DFT results

Q: What does r²SCAN give for oxygen-site silicon in α-PbO2-type SnO2 (substituted fraction x = 1/16)?
A: The lattice constant a is 4.688 Å, the lattice constant b is 6.016 Å, the lattice constant c is 5.416 Å and the change in volume per atom is 7.191 %.